DFT results

When V_N⁰ (next to 6 Zr) in HfN₂Zr [P3̄m1, No. 164] (periodic cell with 36 atoms) is calculated with PBE, the density of states within about 0.4 eV of the Fermi level is 0.319 states/eV per atom. When V_Si⁰ (site 5 of 7) in CSi₇ [C2/m, No. 12] (periodic cell with 32 atoms) is calculated with revTPSS, the density of states within about 0.4 eV of the Fermi level is 0.161 states/eV per atom. When Mn_As⁰ in AsLiMn [P4/nmm, No. 129] (periodic cell with 24 atoms) is calculated with r2SCAN, the density of states within about 0.4 eV of the Fermi level is 0.259 states/eV per atom, the spin polarisation near the Fermi level is 14.89 %, the net spin moment of the cell is 2.121 μB and the largest spin moment on one atom is 3.921 μB. We ran PBE on Al_Pb in GePb₂Si₅ [Cmm2, No. 35] (doped with 25% aluminum) and found that its density of states within about 0.4 eV of the Fermi level is 0.203 states/eV per atom. When V_Ru⁰ in RuAl (ruthenium monoaluminide) [R3̄m, No. 166] (biaxially strained by +1% in the (111) plane, cell of 32 atoms) is calculated with PBE, the density of states within about 0.4 eV of the Fermi level is 0.732 states/eV per atom. When Nb₃Ta [Fm3̄m, No. 225] is calculated with SCAN, the density of states within about 0.4 eV of the Fermi level is 1.337 states/eV per atom. When HfTe₈V₂Zr [P2/m, No. 10] is calculated with PBE+D3(BJ), the density of states within about 0.4 eV of the Fermi level is 0.586 states/eV per atom, the spin polarisation near the Fermi level is 46.81 % and the largest spin moment on one atom is 1.340 μB. When FeLiP [P4/nmm, No. 129] is calculated with rev-vdW-DF2 (remark: doubtful), the density of states within about 0.4 eV of the Fermi level is 0.483 states/eV per atom. We ran r2SCAN on Hg₆ScZr [P6̄m2, No. 187] and found that its density of states within about 0.4 eV of the Fermi level is 0.511 states/eV per atom. We ran LDA on PtAgIrAu3 [P4mm] and found that its density of states within about 0.4 eV of the Fermi level is 0.699 states/eV per atom and its energy of mixing from PtAg2Au3 and PtIr2Au3 in the P4mm structure is 70.74 meV/atom. When a neutral In vacancy in InGaSbBi [R3m] (28-atom cell) is calculated with r2SCAN+D4, the density of states within about 0.4 eV of the Fermi level is 0.284 states/eV per atom. We ran PBE on Ni2GeSi [P21/m] and found that its density of states within about 0.4 eV of the Fermi level is 0.316 states/eV per atom. We ran vdW-DF-cx on GeSi₃W₂ [Cm, No. 8] and found that its density of states within about 0.4 eV of the Fermi level is 0.152 states/eV per atom. We ran LDA on C₃Ge₄Si₃ [Cm, No. 8] and found that its density of states within about 0.4 eV of the Fermi level is 0.191 states/eV per atom. We ran r2SCAN+rVV10 on Ag_Rh in CoRh [R3̄m, No. 166] (1 out of 16) and found that its density of states within about 0.4 eV of the Fermi level is 0.954 states/eV per atom, its spin polarisation near the Fermi level is -54.77 %, its net spin moment of the cell is 42.34 μB and its largest spin moment on one atom is 2.186 μB. When MgRuSn₄ [I4/mcm, No. 140] is calculated with r2SCAN (remark: doubtful), the density of states within about 0.4 eV of the Fermi level is 0.182 states/eV per atom. When Pd₃Si₂Ti₂ [R3m, No. 160] is calculated with PW91, the density of states within about 0.4 eV of the Fermi level is 0.452 states/eV per atom. We ran SCAN on Cu₂HfP₂ [P3̄m1, No. 164] and found that its density of states within about 0.4 eV of the Fermi level is 0.127 states/eV per atom. We ran AM05 on P_C (site 1 of 2) in C₃HfTa₂ [C2/m, No. 12] (1 out of 15) and found that its density of states within about 0.4 eV of the Fermi level is 0.282 states/eV per atom. When C₃GeSi₆ [Cm, No. 8] is calculated with GFN1-xTB (tight binding), the density of states within about 0.4 eV of the Fermi level is 0.236 states/eV per atom. We ran r2SCAN on Nb_Mo (site 1 of 4) in Mo₇Ti [Cmmm, No. 65] (doped with 3.57% niobium) and found that its density of states within about 0.4 eV of the Fermi level is 0.548 states/eV per atom. We ran PBE+D4 on Sb_Te in CIn₂Te [R3m, No. 160] (1 out of 7) and found that its density of states within about 0.4 eV of the Fermi level is 0.130 states/eV per atom. When Al substituting for Si in Zr2Mo2C3Si [P63mc] (16.7% Al) is calculated with r2SCAN, the density of states within about 0.4 eV of the Fermi level is 0.341 states/eV per atom. When rutile CrO2 [P42/mnm] is calculated with PW91, the density of states within about 0.4 eV of the Fermi level is 0.281 states/eV per atom, the spin polarisation near the Fermi level is 99.51 % and the largest spin moment on one atom is 2.034 μB. When Y_Sr in Nb₃O₆Sr [R3m, No. 160] (1 out of 7) is calculated with vdW-DF-C09, the density of states within about 0.4 eV of the Fermi level is 0.437 states/eV per atom. When Pt_Ni in B2 MnNi (1 out of 16) is calculated with PBEsol, the density of states within about 0.4 eV of the Fermi level is 0.801 states/eV per atom, the spin polarisation near the Fermi level is -40.00 %, the net spin moment of the cell is 68.88 μB and the largest spin moment on one atom is 3.362 μB. We ran PBE on Mn substituting for Co in Fe7Co [Im-3m] (1 in 4) and found that its density of states within about 0.4 eV of the Fermi level is 0.825 states/eV per atom, its spin polarisation near the Fermi level is 18.37 %, its net spin moment of the cell is 71.65 μB and its largest spin moment on one atom is 2.499 μB. We ran PBEsol on CoNiPd2 [Pmm2] and found that its density of states within about 0.4 eV of the Fermi level is 1.301 states/eV per atom, its spin polarisation near the Fermi level is -57.79 % and its largest spin moment on one atom is 1.875 μB. When Fe2HfO4 [Fd-3m] is calculated with PBE, the density of states within about 0.4 eV of the Fermi level is 0.563 states/eV per atom, the spin polarisation near the Fermi level is -99.89 % and the largest spin moment on one atom is 3.518 μB. When Li_Cu (next to 2 Au and 6 Bi) in AuBi₃Cu₂ [P3̄m1, No. 164] (doped with 25% lithium) is calculated with PW91+SOC, the density of states within about 0.4 eV of the Fermi level is 0.437 states/eV per atom. We ran PBE on Ba_Sr in O₆Sr₂TaTi [P4/mmm, No. 123] (1 out of 8) and found that its density of states within about 0.4 eV of the Fermi level is 0.218 states/eV per atom. We ran r2SCAN on MgSi₂ [R3̄m, No. 166] (remark: doubtful) and found that its density of states within about 0.4 eV of the Fermi level is 0.256 states/eV per atom.